* BeCdHgS3 [P3m1]: r2SCAN calculated smallest direct gap 1.224 eV
* 15R-ZnS [R3m]: HSE06 calculated smallest direct gap 3.307 eV, relative total energy (P3m1 phase taken as zero) 0.06 meV atom⁻¹ [experimental value: ZnS (cubic, F-43m): band gap = 3.8 eV (single crystal)]
* C6H7FO3 [P1, No. 1], under 4 GPa: rVV10 calculated smallest direct gap 4.794 eV
* C22H25Br2NO2S2Ge [P-1]: RS-DDH calculated smallest direct gap 3.491 eV